Computed values

crystal  symmetry  theory  result
rhombohedral CsTl2In3F12  R-3m, rhombohedral  r²SCAN  energy above the hull (EAH) 19 meV atom⁻¹; crystal binding energy relative to isolated atoms 3.92 eV/atom; ρ 5.24 g/cm³; E_form (SOC) -2.643 eV/atom
rhombohedral SrZnAsI  R-3m, rhombohedral  HSE06  calculated direct band gap 1.22 eV; calculated SOC-corrected band gap 1.10 eV; calculated lowest direct bandgap including spin-orbit interaction 1.10 eV